the gas-phase reaction TeHCl → Te + HCl was studied in transition-state theory on CCSD(T)//PBE0-D3(BJ) (remark: not checked against measurements; the products need a change of spin), where its log10 of the high-pressure rate constant in s⁻¹ (200 °C) equals -4.6, its log10 of the high-pressure rate constant in s⁻¹ (300 °C) equals -1.5 and its log10 of the high-pressure rate constant in s⁻¹ (400 °C) equals 0.7.
the gas-phase reaction SnMe(NMe2)3 → SnHMe(NMe2)2 + MeN=CH2 was studied in transition-state theory on ωB97M-V//PBE0-D3(BJ) (remark: not checked against measurements), where its log10 of the high-pressure rate constant in s⁻¹ (200 °C) equals -13.7, its log10 of the high-pressure rate constant in s⁻¹ (300 °C) equals -9.0 and its log10 of the high-pressure rate constant in s⁻¹ (400 °C) equals -5.6.
the gas-phase reaction ZnMe(OiPr) → ZnMe(OH) + propene was studied in transition-state theory on ωB97M(2)//PBE0-D3(BJ) (remark: not checked against measurements), where its log10 of the high-pressure rate constant in s⁻¹ (200 °C) equals -14.5, its log10 of the high-pressure rate constant in s⁻¹ (300 °C) equals -9.5 and its log10 of the high-pressure rate constant in s⁻¹ (400 °C) equals -6.0.
the gas-phase reaction Ta(NtBu)H(NEtMe)2 → Ta(NtBu)(NEtMe) + HNEtMe was studied in transition-state theory on CCSD(T)//PBE0-D3(BJ) (remark: not checked against measurements; the saddle lies below the separated products), where its log10 of the high-pressure rate constant in s⁻¹ (200 °C) equals -15.9, its log10 of the high-pressure rate constant in s⁻¹ (300 °C) equals -9.7 and its log10 of the high-pressure rate constant in s⁻¹ (400 °C) equals -5.5.
Within transition-state theory on ωB97M-V//PBE0-D3(BJ), the gas-phase reaction Hf(NEt2)4 → HfH(NEt2)3 + EtN=CHMe (remark: not checked against measurements) is found to have a log10 of the high-pressure rate constant in s⁻¹ (200 °C) of -5.8, a log10 of the high-pressure rate constant in s⁻¹ (300 °C) of -2.5 and a log10 of the high-pressure rate constant in s⁻¹ (400 °C) of -0.1.
Within transition-state theory on r2SCAN-D4//PBE0-D3(BJ), the gas-phase reaction Sn(NEtMe)2 → SnH(NEtMe) + MeN=CHMe (remark: not checked against measurements) is found to have a log10 of the high-pressure rate constant in s⁻¹ (200 °C) of 0.1, a log10 of the high-pressure rate constant in s⁻¹ (300 °C) of 2.4 and a log10 of the high-pressure rate constant in s⁻¹ (400 °C) of 4.1.
Within transition-state theory on r2SCAN-D4//ωB97M-V, the gas-phase reaction Hf(NiPr2)4 → HfH(NiPr2)3 + iPrN=CMe2 (remark: not checked against measurements) is found to have a log10 of the high-pressure rate constant in s⁻¹ (200 °C) of -4.8, a log10 of the high-pressure rate constant in s⁻¹ (300 °C) of -1.7 and a log10 of the high-pressure rate constant in s⁻¹ (400 °C) of 0.4.
the gas-phase reaction PH2(vinyl) → PH + C2H4 was studied in transition-state theory on ωB97M(2)//PBE0-D3(BJ) (remark: not checked against measurements; the products need a change of spin), where its log10 of the high-pressure rate constant in s⁻¹ (200 °C) equals -11.9, its log10 of the high-pressure rate constant in s⁻¹ (300 °C) equals -7.4 and its log10 of the high-pressure rate constant in s⁻¹ (400 °C) equals -4.3.
Within transition-state theory on r2SCAN-D4//PBE0-D3(BJ), the gas-phase reaction Ta(NEt)(OiPr)3 → Ta(NEt)H(OiPr)2 + Me2CO (remark: not checked against measurements; the saddle lies below the separated products) is found to have a log10 of the high-pressure rate constant in s⁻¹ (200 °C) of -7.2, a log10 of the high-pressure rate constant in s⁻¹ (300 °C) of -3.5 and a log10 of the high-pressure rate constant in s⁻¹ (400 °C) of -1.0.
the gas-phase reaction SiCl3(OMe) → SiHCl3 + HCHO was studied in transition-state theory on CCSD(T)//PBE0-D3(BJ) (remark: not checked against measurements), where its log10 of the high-pressure rate constant in s⁻¹ (200 °C) equals -25.8, its log10 of the high-pressure rate constant in s⁻¹ (300 °C) equals -19.1 and its log10 of the high-pressure rate constant in s⁻¹ (400 °C) equals -14.3.
Within transition-state theory on r2SCAN-D4//PBE0-D3(BJ), the gas-phase reaction InH2(tBu) → InH3 + Me2C=CH2 (remark: not checked against measurements) is found to have a log10 of the high-pressure rate constant in s⁻¹ (200 °C) of -2.4, a log10 of the high-pressure rate constant in s⁻¹ (300 °C) of 0.3 and a log10 of the high-pressure rate constant in s⁻¹ (400 °C) of 2.1.
the gas-phase reaction AlMe2Et → AlHMe2 + C2H4 was studied in transition-state theory on PBE0-D3(BJ) (remark: not checked against measurements; the saddle lies below the separated products), where its log10 of the high-pressure rate constant in s⁻¹ (200 °C) equals -2.3, its log10 of the high-pressure rate constant in s⁻¹ (300 °C) equals 0.2 and its log10 of the high-pressure rate constant in s⁻¹ (400 °C) equals 2.0.
Within transition-state theory on ωB97M-V//PBE0-D3(BJ), the gas-phase reaction IrHF5 → IrF4 + HF (remark: not checked against measurements; a lower saddle may have been missed) is found to have a log10 of the high-pressure rate constant in s⁻¹ (200 °C) of 6.3, a log10 of the high-pressure rate constant in s⁻¹ (300 °C) of 7.6 and a log10 of the high-pressure rate constant in s⁻¹ (400 °C) of 8.6.
Within transition-state theory on CCSD(T)//PBE0-D3(BJ), the gas-phase reaction GeMe3(NMe2) → GeHMe3 + MeN=CH2 (remark: not checked against measurements) is found to have a log10 of the high-pressure rate constant in s⁻¹ (200 °C) of -24.5, a log10 of the high-pressure rate constant in s⁻¹ (300 °C) of -17.8 and a log10 of the high-pressure rate constant in s⁻¹ (400 °C) of -13.2.
Within transition-state theory on r2SCAN-D4//PBE0-D3(BJ), the gas-phase reaction Ge(NHtBu)4 → Ge(NH2)(NHtBu)3 + Me2C=CH2 (remark: not checked against measurements) is found to have a log10 of the high-pressure rate constant in s⁻¹ (200 °C) of -15.7, a log10 of the high-pressure rate constant in s⁻¹ (300 °C) of -10.7 and a log10 of the high-pressure rate constant in s⁻¹ (400 °C) of -7.2.
the gas-phase reaction GeH3Et → GeH2 + C2H6 was studied in transition-state theory on r2SCAN-D4//PBE0-D3(BJ) (remark: not checked against measurements), where its log10 of the high-pressure rate constant in s⁻¹ (200 °C) equals -11.4, its log10 of the high-pressure rate constant in s⁻¹ (300 °C) equals -7.0 and its log10 of the high-pressure rate constant in s⁻¹ (400 °C) equals -3.9.
the gas-phase reaction TiCl3(NHiPr) → TiCl3(NH2) + propene was studied in transition-state theory on ωB97M(2)//PBE0-D3(BJ) (remark: not checked against measurements), where its log10 of the high-pressure rate constant in s⁻¹ (200 °C) equals -15.6, its log10 of the high-pressure rate constant in s⁻¹ (300 °C) equals -10.4 and its log10 of the high-pressure rate constant in s⁻¹ (400 °C) equals -6.7.
Within transition-state theory on r2SCAN-D4//PBE0-D3(BJ), the gas-phase reaction SiCl3(NHMe) → SiHCl3 + HN=CH2 (remark: not checked against measurements) is found to have a log10 of the high-pressure rate constant in s⁻¹ (200 °C) of -23.0, a log10 of the high-pressure rate constant in s⁻¹ (300 °C) of -16.8 and a log10 of the high-pressure rate constant in s⁻¹ (400 °C) of -12.4.
the gas-phase reaction SbH2(NEt2) → SbH2(NHEt) + C2H4 was studied in transition-state theory on ωB97M-V//PBE0-D3(BJ) (remark: not checked against measurements), where its log10 of the high-pressure rate constant in s⁻¹ (200 °C) equals -16.0, its log10 of the high-pressure rate constant in s⁻¹ (300 °C) equals -10.8 and its log10 of the high-pressure rate constant in s⁻¹ (400 °C) equals -7.2.
Within transition-state theory on r2SCAN-D4//PBE0-D3(BJ), the gas-phase reaction Al(vinyl)3 → AlH(vinyl)2 + C2H2 (remark: not checked against measurements; the saddle lies below the separated products) is found to have a log10 of the high-pressure rate constant in s⁻¹ (200 °C) of -7.0, a log10 of the high-pressure rate constant in s⁻¹ (300 °C) of -3.3 and a log10 of the high-pressure rate constant in s⁻¹ (400 °C) of -0.7.
Within transition-state theory on CCSD(T)//PBE0-D3(BJ), the gas-phase reaction Te(OMe)2 → TeH(OMe) + HCHO (remark: not checked against measurements) is found to have a log10 of the high-pressure rate constant in s⁻¹ (200 °C) of -7.9, a log10 of the high-pressure rate constant in s⁻¹ (300 °C) of -4.2 and a log10 of the high-pressure rate constant in s⁻¹ (400 °C) of -1.6.
the gas-phase reaction Zr(MeCp)2Me(OMe) → Zr(MeCp)2HMe + HCHO was studied in transition-state theory on ωB97M(2)//PBE0-D3(BJ) (remark: not checked against measurements; the saddle lies below the separated products), where its log10 of the high-pressure rate constant in s⁻¹ (200 °C) equals -13.4, its log10 of the high-pressure rate constant in s⁻¹ (300 °C) equals -8.8 and its log10 of the high-pressure rate constant in s⁻¹ (400 °C) equals -5.7.
the gas-phase reaction BH2(OSiMe3) → BH + SiMe3(OH) was studied in transition-state theory on r2SCAN-D4//PBE0-D3(BJ) (remark: not checked against measurements; the saddle lies below the separated products; the program warned about an electronic state), where its log10 of the high-pressure rate constant in s⁻¹ (200 °C) equals -38.9, its log10 of the high-pressure rate constant in s⁻¹ (300 °C) equals -29.0 and its log10 of the high-pressure rate constant in s⁻¹ (400 °C) equals -22.1.
Within transition-state theory on r2SCAN-D4//PBE0-D3(BJ), the gas-phase reaction Al(NHMe)3 → AlH(NHMe)2 + HN=CH2 (remark: not checked against measurements; the saddle lies below the separated products) is found to have a log10 of the high-pressure rate constant in s⁻¹ (200 °C) of -6.6, a log10 of the high-pressure rate constant in s⁻¹ (300 °C) of -3.2 and a log10 of the high-pressure rate constant in s⁻¹ (400 °C) of -0.7.